Computed values

non-crystalline InGaZnO4, O atom (bonded to 2 Ga and 1 Zn; 2.60 Å from the defect) at an O vacancy (charge +2; the missing O was bonded to 3 In and 1 Ga; nearest metals In at 2.1 Å, Ga at 2.3 Å, In at 2.5 Å, In at 3.0 Å and Ga at 3.3 Å); HSE06 on r2SCAN geometries (remark: such values missed their lab check; a learned potential made the glass; includes a lasting rearrangement of the glass; the sign means little, as η is near 1); C_Q(¹⁷O): 4.51 MHz